* Hf2TiO6 (space group P42/mnm), holes: HSE06 + SOC maximum S²σ/τ at 300 K 5.9 ×10¹⁰ W/(m K² s), maximum S²σ/τ at 600 K 15 ×10¹⁰ W/(m K² s), maximum S²σ/τ at 900 K 27 ×10¹⁰ W/(m K² s)